Simulation summary

- ordered In₀.₅Ga₀.₅Se (space group No. 156), at 1.5 GPa: rVV10 (remark: without LO-TO splitting) highest phonon wavenumber at q = 0 (without LO–TO splitting) 257 cm⁻¹
- Zr₂PtS₆ (space group No. 164), +3% uniaxial strain along [1-100], other dimensions held: HSE06+D3 (remark: without LO-TO splitting) highest phonon wavenumber at q = 0 (without LO–TO splitting) 362 cm⁻¹